Q: What does r2SCAN+rVV10 give for a rhombohedral Ga₂O₃(0001)/Bi₂GeTe₄(0001) junction?
A: The work per unit area to separate the interface into two free surfaces is 0.401 J/m^2, the smallest cross-interface atomic separation is 2.77 Å and the interfacial dipole shift is 0.627 eV.

Q: What does r2SCAN+rVV10 give for R-3m RbLuS2(10-14) on R-3m TlBiS2(10-14)?
A: The work per unit area to separate the interface into two free surfaces is 0.928 J/m^2, the smallest cross-interface atomic separation is 2.70 Å and the interfacial dipole shift is -0.601 eV.

Q: What does r2SCAN+rVV10 give for a Gd₂O₃(110)/SiC(110) [F4̄3m] junction?
A: The work per unit area to separate the interface into two free surfaces is 2.03 J/m^2, the smallest cross-interface atomic separation is 1.69 Å and the interfacial dipole shift is -2.85 eV.

Task: estimate the r2SCAN+rVV10 result for C2/m Lu2Si2O7(010) on R-3 ZnPtF6(12-32).
Answer: work per unit area to separate the interface into two free surfaces 1.53 J/m^2, smallest cross-interface atomic separation 1.90 Å and interfacial dipole shift -1.59 eV

Task: estimate the r2SCAN+rVV10 result for Pmc21 AlInN2(100) [wurtzite (11-20)] on Fddd Ag2SeO4(001).
Answer: work per unit area to separate the interface into two free surfaces 1.75 J/m^2, smallest cross-interface atomic separation 1.80 Å and interfacial dipole shift -0.196 eV

Task: estimate the r2SCAN+rVV10 result for a MoP(101̄1)/LiTaO₃(112̄0) junction (remark: this method failed a lab check: work of separation).
Answer: work per unit area to separate the interface into two free surfaces 1.51 J/m^2

Q: What does r2SCAN+rVV10 give for a BaMg₂As₂(0001)/Pr₂O₂Te(101) junction, coincidence cell 2?
A: The work per unit area to separate the interface into two free surfaces is 1.18 J/m^2, the smallest cross-interface atomic separation is 1.94 Å and the interfacial dipole shift is 1.67 eV.

Q: What does r2SCAN+rVV10 give for a Pt(111)/ZrGeO₄(001) junction (remark: this method failed a lab check: work of separation)?
A: The work per unit area to separate the interface into two free surfaces is 1.17 J/m^2.